Calculations on ZnEt2 adsorbed on Ge(100)-(2×1), with one SH and one H on each dimer, and every SH on the same side of the row (0.78 intact molecules per nm²) with r²SCAN+rVV10 (remark: at best metastable, as a reacted form is lower in r2SCAN+rVV10) yield a min. d(Zn–H), adsorbate Zn to surface H of 2.17 angstrom and a largest Zn-C bond length change upon adsorption of 0.015 angstrom.